AlTi2N MAX phase, Co-on-Ti substitution, 1 out of 16 | DFT-LDA (remark: doubtful: it includes the strain energy of another functional's geometry) | substitutional energy: 2.79 eV
HgBeS2 (space group R3m, No. 160), Al-on-Hg substitution, 1 out of 13 | r2SCAN meta-GGA (remark: doubtful) | substitutional energy: -1.76 eV
Ti4Si2CN (space group P-3m1, No. 164), Ge-on-Si substitution, 1 out of 8 | MS-B86bl (remark: doubtful: it includes the strain energy of another functional's geometry) | substitutional energy: -0.12 eV
A15 InNb3, vanadium-on-Nb substitution, 1 out of 24 | HSE06 hybrid DFT (remark: doubtful: it includes the strain energy of another functional's geometry) | substitutional energy: 0.37 eV
Mo3TaGe7Si (space group Pm, No. 6), Mn-on-Mo substitution (next to 9 Ge), 1 out of 6 | PET-OMat-S (machine-learned potential) | substitutional energy: 0.50 eV
Ir3Fe (space group P4/mmm, No. 123), Be-on-Fe substitution, 1 out of 8 | MACE-MPA-0 (machine-learned potential) | substitutional energy: 0.18 eV
Ni3Pt (space group Cmmm, No. 65), Ga-on-Pt substitution, 1 out of 8 | MACE-MPA-0 (machine-learned potential) | substitutional energy: -0.86 eV
Sc3In2GaN6 (space group Pm), Cd substituting for Sc (site 3 of 3), 1 in 12 | BEEF-vdW (remark: doubtful: it includes the strain energy of another functional's geometry) | substitutional energy: 5.94 eV